Simulation summary

formula	space group	system	method	remark	result
4H-SiC	P63mc	S on Si's site, in its lowest form at each charge	HSE06	not checked against measurements	change in charged-state formation energy at E_F = VBM, q = +2, hydrostatic ΔV/V = -1.5% -76 meV; change in charged-state formation energy at E_F = VBM, q = +2, hydrostatic ΔV/V = +1.5% 72 meV; E_form(ε_biax = -2%) − E_form(ε_biax = 0), (001) plane, q = +2, E_F = E_V -19 meV; E_form(ε_biax = +2%) − E_form(ε_biax = 0), (001) plane, q = +2, E_F = E_V 334 meV; strain-induced shift in formation energy for the lowest-energy defect orientation, uniaxial stress along [100], -1% strain, q = +2, E_F = E_VBM 101 meV; strain-induced shift in formation energy for the lowest-energy defect orientation, uniaxial stress along [100], +1% strain, q = +2, E_F = E_VBM 104 meV
MgO (magnesium oxide)	-	scandium on the magnesium site (ScMg), minimum-energy configuration at every charge state	HSE06	not checked against measurements	change in charged-state formation energy at E_F = VBM, q = +1, hydrostatic ΔV/V = -1.5% 72 meV; change in charged-state formation energy at E_F = VBM, q = +1, hydrostatic ΔV/V = +1.5% -67 meV; change in defect formation energy at -2% biaxial strain in the (001) plane, most favorable orientation, charge state +1, Fermi level at the VBM 194 meV; change in defect formation energy at +2% biaxial strain in the (001) plane, most favorable orientation, charge state +1, Fermi level at the VBM -83 meV; strain-induced shift in formation energy for the lowest-energy defect orientation, uniaxial stress along [110], -1% strain, q = +1, E_F = E_VBM 64 meV; strain-induced shift in formation energy for the lowest-energy defect orientation, uniaxial stress along [110], +1% strain, q = +1, E_F = E_VBM 16 meV